Computed values

We ran a mean-field microkinetic model on r²SCAN+rVV10//rev-vdW-DF2 (worse than guessing on published processes) on thermal ALD of IrAl on Al/Ir-terminated IrAl(110) from IrCp(CO)2, then Al(CH3)3 (doses: 10 Pa for 2 s then 100 Pa for 10 s, with 5 s purges) (remark: this model missed its lab check; the model has no sink for the precursor's carbon, so any that stays limits growth; no growth of IrAl, with solid C favoured; that may be false, as this functional puts deposition too far uphill) and found that its net growth per cycle of aluminum at a deposition temperature of 300 °C is 0.0099 atoms/nm² and its net growth per cycle of iridium at a deposition temperature of 300 °C is 0.00 atoms/nm².
When thermal ALD ZrAl₃ on an Al-terminated ZrAl3-type (D0_23, tI16) ZrAl₃ (110) substrate, with a ZrF₄ dose followed by an Al(CH₃)₃ dose (doses: 10 Pa for 2 s then 100 Pa for 10 s, with 5 s purges) is calculated with a mean-field microkinetic model on RPBE//rev-vdW-DF2 (worse than guessing on published processes) (remark: this model missed its lab check; saturation is unsure, as dense layers rebuild the surface; no growth of ZrAl3; that may be false, as this functional puts deposition too far uphill; not yet steady), the net growth per cycle of aluminum at a deposition temperature of 100 °C is -0.017 atoms/nm² and the net growth per cycle of zirconium at a deposition temperature of 100 °C is 0.00 atoms/nm².
When thermal ALD of CoAl on Al/Co-terminated CoAl(110) from Co(EtCp)2, then AlH(CH3)2 (doses: 10 Pa for 2 s then 100 Pa for 10 s, with 5 s purges) is calculated with a mean-field microkinetic model on RPBE//rev-vdW-DF2 (worse than guessing on published processes) (remark: this model missed its lab check; the model has no sink for the precursor's carbon, so any that stays limits growth; no growth of CoAl, with solid C favoured; that may be false, as this functional puts deposition too far uphill; not yet steady), the net growth per cycle of aluminum at a deposition temperature of 300 °C is 0.058 atoms/nm².
We ran a mean-field microkinetic model on r²SCAN+rVV10//rev-vdW-DF2 (worse than guessing on published processes) on thermal ALD of CuAl2 on Al/Cu-terminated θ-CuAl2(101) from [Cu(iPr-amd)]2, then Al(N(CH3)2)3, then H2 (doses: 10 Pa for 2 s then 100 Pa for 10 s then 100 Pa for 10 s, with 5 s purges, iPr-amd: N,N'-diisopropylacetamidinate) (remark: this model missed its lab check; growth from the precursor alone may be false; the precursor already loosens a ligand as it lands; the model has no sink for the precursor's carbon, so any that stays limits growth; saturation is unsure, as dense layers rebuild the surface; no growth of CuAl2, with solid AlN favoured; that may be false, as this functional puts deposition too far uphill; not yet steady) and found that its net growth per cycle of aluminum at a deposition temperature of 200 °C is 0.00 atoms/nm² and its net growth per cycle of copper at a deposition temperature of 200 °C is 0.076 atoms/nm².
When thermal ALD of TiAl on Al-terminated γ-TiAl(110) from Ti(N(CH3)2)3Cp, then AlCl3, then H2 (doses: 10 Pa for 2 s then 100 Pa for 10 s then 100 Pa for 10 s, with 5 s purges) is calculated with a mean-field microkinetic model on rev-vdW-DF2 (worse than guessing on published processes) (remark: this model missed its lab check; the model has no sink for the precursor's carbon, so any that stays limits growth; saturation is unsure, as dense layers rebuild the surface; no growth of TiAl, with solid TiC favoured; that may be false, as this functional puts deposition too far uphill), the net growth per cycle of aluminum at a deposition temperature of 200 °C is 0.00 atoms/nm² and the net growth per cycle of titanium at a deposition temperature of 200 °C is -0.0057 atoms/nm².
When thermal ALD of Ni2Al3 on Al-terminated Ni2Al3(10-11) from Ni(tmeda)Cl2, then Al(N(CH3)2)3, then H2 (doses: 10 Pa for 2 s then 100 Pa for 10 s then 100 Pa for 10 s, with 5 s purges, tmeda: tetramethylethylenediamine) is calculated with a mean-field microkinetic model on RPBE//rev-vdW-DF2 (worse than guessing on published processes) (remark: this model missed its lab check; the precursor already loosens a ligand as it lands; the model has no sink for the precursor's carbon, so any that stays limits growth; the precursor may be bound too weakly, as this method favours another spin; self-limited growth, with solid C favoured; the amount may depend on the film's assumed reach; the cycles swing, perhaps falsely, and their mean is taken), the net growth per cycle of aluminum at a deposition temperature of 400 °C is 8.1 atoms/nm² and the net growth per cycle of nickel at a deposition temperature of 400 °C is 7.8 atoms/nm².
We ran a mean-field microkinetic model on optB88-vdW//rev-vdW-DF2 (worse than guessing on published processes) on thermal ALD of NiAl on Al-terminated NiAl(100) from Ni(iPr-dad)2, then Al(CH3CH(CH2)CH3)3 (doses: 10 Pa for 2 s then 100 Pa for 10 s, with 5 s purges, iPr-dad: 1,4-diisopropyl-1,4-diazabutadiene) (remark: this model missed its lab check; the model has no sink for the precursor's carbon, so any that stays limits growth; the cycles deposit an excess of the co-reactant's metal, with solid AlN favoured; the co-reactant alone keeps depositing its own metal; not yet steady) and found that its net growth per cycle of aluminum at a deposition temperature of 300 °C is 91 atoms/nm² and its net growth per cycle of nickel at a deposition temperature of 300 °C is 0.00 atoms/nm².
When thermal ALD of RuAl on Al/Ru-terminated RuAl(110) from Ru(acac)2(CO)2, then Al(CH3)3 (doses: 10 Pa for 2 s then 100 Pa for 10 s, with 5 s purges, acac: acetylacetonate) is calculated with a mean-field microkinetic model on r²SCAN+rVV10//rev-vdW-DF2 (worse than guessing on published processes) (remark: this model missed its lab check; the model has no sink for the precursor's carbon, so any that stays limits growth; the slab's lower magnetic state isn't used; no growth of RuAl, with solid C favoured; that may be false, as this functional puts deposition too far uphill), the net growth per cycle of aluminum at a deposition temperature of 400 °C is 0.00 atoms/nm² and the net growth per cycle of ruthenium at a deposition temperature of 400 °C is 0.00 atoms/nm².
When thermal ALD of Al3Sc on Al/Sc-terminated Al3Sc(111) from ScCp2Cl, then AlI3, then H2 (doses: 10 Pa for 2 s then 100 Pa for 10 s then 100 Pa for 10 s, with 5 s purges) is calculated with a mean-field microkinetic model on r²SCAN+rVV10//rev-vdW-DF2 (worse than guessing on published processes) (remark: this model missed its lab check; the model has no sink for the precursor's carbon, so any that stays limits growth; no growth of Al3Sc, with solid C favoured; that may be false, as this functional puts deposition too far uphill), the net growth per cycle of aluminum at a deposition temperature of 200 °C is 0.00 atoms/nm² and the net growth per cycle of scandium at a deposition temperature of 200 °C is 0.00 atoms/nm².